First-principles data

## Fe5GaP (P4/mmm), Co substituting for Fe (12-fold site), 1 in 20
r2SCAN results
lattice constant a: 3.656 Å
lattice constant c: 6.457 Å
mean distance from the doped site to its 12 nearest neighbours: 2.574 Å
change in volume per atom: 0.285 %

## Ni₃Cu₃Sn₂ (Pmmm, no. 47), substitutional Au on the Cu site (next to 2 Cu, 6 Ni and 4 Sn), 1-in-12 replacement
PBEsol results
lattice constant a: 3.768 Å
lattice constant b: 3.800 Å
lattice constant c: 7.391 Å
mean distance from the doped site to its 12 nearest neighbours: 2.710 Å
change in volume per atom: 1.571 %

## ordered Cd₀.₅Hg₀.₅Te (P3m1, no. 156), substitutional Ag on the Hg site, 1-in-9 replacement
r2SCAN results
lattice constant a: 4.622 Å
lattice constant c: 7.591 Å
mean distance from the doped site to its 4 nearest neighbours: 2.776 Å
change in volume per atom: -0.844 %

## Pt₂Al₃ (C2/m, no. 12)
r2SCAN results
lattice constant a: 7.297 Å
lattice constant b: 4.212 Å
lattice constant c: 5.187 Å
density: 9.816 g/cm³
mean distance to the nearest neighbour: 2.513 Å
mean distance from Al to its 6 nearest neighbours: 2.628 Å
observed: Pt2Al3 (phase not stated): density = 9.862 g/cm³ (phase stable below 1794 K, X-ray)

## Hf2ZrIr9 (P4/mmm)
r2SCAN results
lattice constant a: 3.945 Å
lattice constant c: 11.85 Å

## Ba₂SrAg₆ (P-31m, no. 162)
r2SCAN results
lattice constant a: 8.373 Å
lattice constant c: 4.253 Å

## SnSSe (P63mc), Cl substituting for Se, 25% Cl
r2SCAN+D3(BJ) results
lattice constant a: 3.755 Å
lattice constant c: 12.20 Å
mean distance from the doped site to its 3 nearest neighbours: 2.812 Å
change in volume per atom: 0.599 %

## ordered Ta₅Ge₂.₅Si₀.₅ (F222, no. 22), substitutional vanadium on the Ta site (4-fold site), 1-in-20 replacement
r2SCAN results
lattice constant a: 9.292 Å
lattice constant b: 9.297 Å
lattice constant c: 12.04 Å
mean distance from the doped site to its 4 nearest neighbours: 2.486 Å
change in volume per atom: -0.871 %